the reaction CH3CH2CH3* → CH3CH2CH2* + H* on Al-terminated γ-TiAl(110) was studied in rev-vdW-DF2, where its stretched C-H bond length in the TS geometry (bond breaking) equals 1.56 Å, its imaginary frequency of the transition state (magnitude, rigid slab) equals 1338 cm^-1, its net adsorbate charge at the transition state from Bader analysis equals -0.73 e and its ΔZPE‡ (forward) equals -0.18 eV.

Within r²SCAN+rVV10, the reaction PH3(g) → PH2* + H* (dissociative adsorption) at the two atoms of one dimer (bare Ge and bare Ge) on clean Si0.5Ge0.5(001)-(2×1), coherently strained to the Si lattice constant (−2.0%) (surface cell area 2.36 nm²) (remark: this method missed its lab check on barriers; one random arrangement of the alloy) is found to have a transition state energy with respect to the isolated reactants of -0.13 eV and an Ea,rev of 1.42 eV.

Within r²SCAN+rVV10, the removal of one surface atom as AlH3(g) on Al(111) slab, initially bare, with H surface coverage of 21.8 atoms per square nanometre (surface unit cell of 0.83 nm²) (remark: not checked against measurements; a rebuilt layer, which a real surface needn't reach; an upper bound) is found to have an E_rem, lowest value among the sites found, any ligands sourced from the surface of 2.13 eV.

Within rev-vdW-DF2, Rh(C(CHCH3)CHCHCHCH)(CO)2 (with cyclic C(CHCH3)CHCHCHCH) adsorbed on the Rh(111) slab (remark: a ligand is bound by another atom than usual; some starts fell apart, so it may be short-lived) is found to have a Bader net charge Q_ads of -0.52 e, a change in work function due to adsorption of one adsorbate per 1.57 nm² of -0.63 eV and a largest harmonic frequency of the adsorbed species of 3098 cm^-1.

The reaction O-H* + Hf(NMe2)4 → O-Hf(NMe2)3* + HNMe2 (Hf(NMe2)4 = tetrakis(dimethylamido)hafnium) at a full inhibitor layer of acetic acid (bound by AcOH + OH* → C2H3O2* + H2O; 3.4 per nm²) on non-crystalline SiO2 with 4.1 surface OH groups per square nanometer (cell footprint 1.45 nm², gas pressure set to 10 Pa) was studied in transition-state theory on optB88-vdW//r²SCAN+rVV10 (remark: not checked against measurements; from a constrained structure, not a true saddle; one patch of a glass that a learned potential made; the slab has a lower form; with estimated vibrations), where its log₁₀ of the net reaction rate per surface site (s⁻¹) at 150 °C, side reactions ignored equals -4.8, its log₁₀ of the net reaction rate per surface site (s⁻¹) at 250 °C, side reactions ignored equals -4.9 and its log₁₀ of the net reaction rate per surface site (s⁻¹) at 350 °C, side reactions ignored equals -5.0.

O vacancy in amorphous In–Ga–Zn–O with a cation ratio In:Ga:Zn of 3:1:2 (168-atom cell, configuration 3) was studied in HISS (remark: a learned potential made the glass; not checked against measurements; the highest saddle's energy is only estimated; corrected for the glass's own relaxation), where its macroscopic migration barrier, highest saddle on the easiest long-range path minus deepest-site energy, q = +2 equals 1.75 eV.

BH2OCH(CH2N(CH3)2)(CH3) adsorbed on Cu(111) was studied in optB88-vdW//rev-vdW-DF2 (remark: the same calculation in rev-vdW-DF2 missed its lab check), where its E_ads (negative if bound) equals -0.64 eV and its formation energy referenced to gas-phase BH3, H2O, CH4, NH3 and H2 equals 1.95 eV.

Within r²SCAN+rVV10, Pca2₁ Hf0.5Zr0.5O2 with 18.8% Nd on cation sites, compensated by vacancies on 4.69% of O sites (zero stress, one Hf13Zr13Nd6O61 special quasirandom structure (SQS)) (remark: the polar phase is strongly distorted) is found to have a mass density of 7.923 g/cc and an effective polar phonon frequency of 268 cm^-1.

the gas-phase dipolar dissociation e⁻ + B(PH3) → PH3⁺ + B⁻ + e⁻ was studied in ωB97M-V//ωB97X-D3(BJ) (remark: not checked against measurements; a ground state's spin is unsure), where its thermodynamic threshold energy at 0 K equals 9.91 eV.

The reaction Mo(CO)6 → Mo(CO)5* + CO* at a full inhibitor layer of trimethoxy(propyl)silane (bound by Si(nPr)(OMe)3 → SiC5H13O2* + CH2O* + ½ H2; 2.0 per nm²), less one molecule per cell, on Mo(110) (clean surface) (cell footprint 1.54 nm², gas pressure set to 10 Pa) was studied in transition-state theory on optB88-vdW//r²SCAN+rVV10 (remark: not checked against measurements; from a constrained structure, not a true saddle; the inhibitors move aside, over an unknown barrier; with estimated vibrations), where its log10 of the surface reaction rate constant relative to the adsorbed state, k in s⁻¹, T = 250 °C equals 12.7, its log kb (base 10, backward reaction, s⁻¹) at 250 °C equals 8.7 and its log10 of the reaction probability at 250 °C equals 0.0.

Within HSE, the boron-fluorine pair (B_Ge–F_i) in germanium (lowest-energy configuration for each charge state) is found to have a minimum principal component of the elastic dipole tensor for q = 0 (positive = expansive) of -5.5 eV, a second-largest principal component of the elastic dipole tensor for charge state 0 (positive if the defect expands the lattice) of -5.5 eV and a largest principal value of the elastic dipole tensor in charge state 0 (positive for lattice expansion) of 7.7 eV.

tetragonal Ni2CaGe2 (I4/mmm) (orientation-averaged, single crystal, diffuse surface scattering (p = 0)) was studied in r²SCAN + a Boltzmann size-effect model (remark: not checked against measurements; its bulk resistivity comes from a calculation that missed its lab check), where its ρ(295 K) of a square wire, w = h = 5 nm equals 38.1 μΩ cm, its ρ(295 K) of a square wire, w = h = 10 nm equals 28.0 μΩ cm, its ρ(295 K) of a square wire, w = h = 20 nm equals 23.0 μΩ cm and its ρ(295 K) of a square wire, w = h = 50 nm equals 20.1 μΩ cm.

Within CCSD(T)//PBE0-D3(BJ), the gas-phase reaction CuCp(NMe3) → CuCp + NMe3 is found to have a DH_298 (bond dissociation enthalpy) of 176.9 kJ mol⁻¹.

a Si3≡Si• dangling bond near the HfO2/Si(001) interface (0.6 Å into the Si from interface 1, the upper (001) face of Si against HfO2, total charge 0, reaction: among the atoms of Si• + HF, a step that breaks Si-Si, Hf-F and O-H and forms Si-F, Si-H and O-Hf) was studied in HISS (remark: one path at one site in one model; an end point may not be fully relaxed; not checked against measurements), where its energy of the initial state with respect to the neutral dangling bond plus free HF equals -0.83 eV and its ΔE_rxn (separated reactants → separated products) equals 0.51 eV.

Within ωB97X-D3(BJ), gaseous WF3Cl3⁻ (doublet, anion of: trichlorotrifluorotungsten) is found to have a maximum Cl-W-F angle of 180 degrees, a min ∠F-W-F of 90 degrees and a largest fluorine–tungsten–fluorine bond angle of 179 degrees.

Substitutional erbium in silicon (defect charge -1, Er relaxes away from the ideal site) was studied in r²SCAN, where its length of each of the 3 shortest Er–Si contacts, counting neighbors of Er and of its unrelaxed position equals 2.77 Å and its distance r(Er–Si) to the 4th nearest Si (counting atoms neighbouring Er or its site before relaxation) equals 2.87 Å.

cleavage of fluorine from surface-bound CF3CCHC(CF2)O, with CF2CCHC(CF2)O and F both staying adsorbed, on θ-CuAl2(001) terminated by aluminum was studied in RPBE//rev-vdW-DF2 (remark: not checked against measurements), where its ΔrE for separately adsorbed species equals -1.37 eV.

Within rev-vdW-DF2, Co adatom bearing a cyclic CCHCHCHCH ligand on Co(0001) is found to have a Bader net charge Q_ads of -0.46 e, a change in work function due to adsorption of one adsorbate per 0.85 nm² of -0.88 eV and a largest harmonic frequency of the adsorbed species of 3090 cm^-1.

Within PBE0-D3(BJ) on r²SCAN+rVV10 geometries, the reaction Hf-O + HF → Hf-F + H-O of one molecule with one Hf-O bond in non-crystalline HfAl2O5 (at one 2.07 Å bond picked for a low product, with the attacked Hf bonded to 7 O, and the leaving O to 2 Al and 1 Hf at angles of 103° and 104° to the bond) (remark: the same calculation in r2SCAN+rVV10 missed its lab check on reaction energies; a learned potential made the glass; other bonds change too; the search is unsure in glasses with a metal; the molecule splits at another bond first; the attacked bond doesn't fully break) is found to have a ΔEr with respect to the isolated gas molecule and the empty glass host (exothermic if < 0) of -1.33 eV.

the gas-phase dissociative electron attachment e⁻ + BCl(NMe2)2 → B(NMe2)2⁻ + Cl was studied in PBE0-D3(BJ)//ωB97X-D3(BJ) (remark: not checked against measurements), where its thermodynamic threshold energy at 0 K equals 5.36 eV.

An In atom (bonded to 4 O; 2.71 Å from the defect) at interstitial H (charge -1; as a hydroxyl; nearest metals Zn at 2.5 Å, In at 2.7 Å, In at 2.7 Å, Ga at 2.9 Å and Ga at 3.6 Å) in amorphous InGaZnO4 with a low mass density of 4.75 g cm⁻³ was studied in r²SCAN (remark: not checked against measurements; a learned potential made the glass; it may ionize in a larger cell; metals trap two of the electrons, and in HSE06 such forms are almost never as stable as charge +1; without the cell's charged background, about 0.2 eV higher per unit of positive charge; with the core hole its sign may differ), where its In 1s binding energy shift in the initial-state approximation, relative to the In mean in the pristine film equals -0.40 eV and its initial-state ΔBE(In 1s) vs. the same atom without the defect equals -0.49 eV.

the monoanion [SiO(OH)3]⁻ in water solution (tetrahedrally coordinated, S = 0 state) was studied in B3LYP-D4/C-PCM with no outer waters, where its length of the terminal Si–oxo bond equals 1.571 Å, its shortest Si–O(hydroxide) distance equals 1.670 Å and its d_max(Si–OH) equals 1.680 Å.

Within HSE, Sn_W defect in a free-standing 2H-WS2 monolayer is found to have a highest thermodynamically stable charge state of 1 e and a lowest stable charge state of -2 e.

gaseous TiEtCl2⁻ (triplet, rearranged, anion of: dichloro(ethyl)titanium) was studied in PBE0-D3(BJ)//ωB97X-D3(BJ) (remark: the singlet is spin-contaminated, so the true gap is probably about twice this), where its relative electronic energy of the singlet (triplet = 0) equals 0.27 eV.

Within r²SCAN, a ruthenium-for-carbon substitution in hexagonal tungsten carbide (P-6m2) (rich conditions defined by equilibrium with the elemental solids or by vacancy formation energies falling to zero, other intermetallic or compound phases disregarded) (remark: not checked against measurements) is found to have a defect formation energy of dissolved Ru, W-rich chemical potentials, bulk Ru reference of 7.37 eV and a defect formation energy of dissolved Ru, C-rich chemical potentials, bulk Ru reference of 7.83 eV.

A zirconium-for-magnesium substitution in magnesium oxide (lowest-energy configuration for each charge state) was studied in r²SCAN (remark: not checked against measurements), where its defect relaxation volume in charge state +1 at EF = E_VBM equals 9.8 Å^3 and its charge-state +1 relaxation volume, Fermi level pinned to the conduction band edge equals 19.6 Å^3.

wurtzite AlN with Be on 16.7% of the cation sites and Ti on 16.7% of the cation sites (stress-free, one quasi-random Al32Be8Ti8N48 cell) was studied in r²SCAN (remark: the same calculation in HSE06 missed its lab check), where its theoretical band gap (counting any defect levels) equals 2.2 eV.

Within r²SCAN ΔSCF, an O atom (neighbours Zn at 1.93 Å (which has 4 O), Zn at 1.96 Å (4 O), Zn at 2.01 Å (4 O), In at 2.22 Å (6 O)) in amorphous In-Zn oxide (In:Zn = 1:1) (defect-free, quenched sample 3) (remark: not checked against measurements; a learned potential made the glass) is found to have an O 1s chemical shift in binding energy, referenced to the average of all O sites in the defect-free film of -0.15 eV.

Within GGA-PBEsol, oxygen diffusing interstitially in ruthenium (path: the lowest for long-range travel along one line) (remark: this method missed its lab check) is found to have a lowest eigenvalue of the saddle-point elastic dipole tensor relative to the orientation-averaged ground state (positive for lattice expansion) of -21.2 eV, a middle eigenvalue of ΔP = P_saddle − ⟨P_ground state⟩, with ⟨ ⟩ the average over orientations (positive for lattice expansion) of 9.8 eV and a largest principal value of the saddle-point elastic dipole tensor relative to the orientationally averaged ground-state dipole tensor (positive for lattice expansion) of 9.8 eV.

Within LC-ωPBE-D3(BJ)/SMD//B3LYP-D4 with no outer waters, the aqueous conversion of [Sn(C6H5N3)(H2O)3]²⁺ (distorted seesaw, singlet, ligand bound by 1 ring N, protonated at ring N) to [Sn(C6H5N3)(H2O)4]²⁺ (square pyramidal, singlet, ligand bound by 1 ring N, protonated at ring N) (balanced by liquid water; ligand, in any protonation state: benzotriazole) (remark: not checked against measurements) is found to have a change in standard Gibbs free energy at 25 °C of 20.0 kJ mol⁻¹.

Within transition-state theory with Eckart tunneling on r²SCAN-D4//ωB97X-D3(BJ), the gas-phase protolysis CoCp2 + CH3OH → Co(CH3O)Cp + CpH (remark: the same calculation in ωB97M-V missed its lab check on rates; needs a change of spin, so may be far slower) is found to have a log₁₀ of the high-pressure limiting rate coefficient in cm³ molecule⁻¹ s⁻¹ for the quartet channel at 100 °C of -26.0, a log₁₀ of the high-pressure limiting rate coefficient in cm³ molecule⁻¹ s⁻¹ for the quartet channel at 200 °C of -23.2, a log₁₀ of the high-pressure limiting rate coefficient in cm³ molecule⁻¹ s⁻¹ for the quartet channel at 300 °C of -21.4 and a log₁₀ of the high-pressure limiting rate coefficient in cm³ molecule⁻¹ s⁻¹ for the quartet channel at 400 °C of -20.1.

Within r²SCAN on HSE06 geometries, a tantalum interstitial in monoclinic hafnium oxide (P2_1/c) (charge +2, spin 1/2, about C1 symmetry, nucleus: Hf with 7 O at 2.05 to 2.25 Å, 3.83 Å from the atom with the most spin) is found to have an atomic spin population (Voronoi partitioning) of 0.003 electrons.